| crystal | symmetry | system | functional | remark | result | measured |
|---|---|---|---|---|---|---|
| Ba2La2Se5 | Cmce | neutral La vacancy, La-rich | r²SCAN | - | defect formation energy 7.89 eV | - |
| ReFe15P64 (rhenium iron phosphide) | C2 | - | r²SCAN | - | volume 14.2 Å³ per atom | - |
| Y8Al7SbO24 | P-1 | - | r²SCAN0 | - | net moment 0.00 μB per atom | - |
| In6S7 | P21/m | neutral S vacancy, S-rich | r²SCAN | - | defect formation energy 2.15 eV | - |
| ScZr2Ga2 intermetallic | P4/mbm | (100) slab | r²SCAN | - | surface energy 1.74 J/m² | - |
| Ni5Si3 (nickel silicide) | P6_3/mcm | - | r²SCAN | - | shear modulus 65 GPa; Young's modulus 175 GPa | Ni5Si3 (phase not stated): Young's modulus 176.58 GPa |
| ScZrN (scandium zirconium nitride) | P-6m2 | F at an interstitial site (F_i) | r²SCAN | - | binding energy of one added F atom 4.66 eV; volume that one added F atom takes up 3.0 Å³; change of the cell's net moment with one F atom added 0.00 μB | - |
| ordered Hg0.5Zn0.5S (11-20) surface | R3m | - | the study of adsorption in HSE06+D4 (starting from r²SCAN's structures) | at this coverage | adsorption energy of H by HSE06+D4 0.77 eV | - |